Computed values

| formula | space group | system | theory | maximum local spin moment [μ_B] |
|---|---|---|---|---|
| V2CrMn9O16 | C2/m | - | r2SCAN meta-GGA | 4.530 |
| Ru2CeSi2 | I4/mmm | under uniaxial strain of -3% in the [100] direction | DFT (PBE) | 0.305 |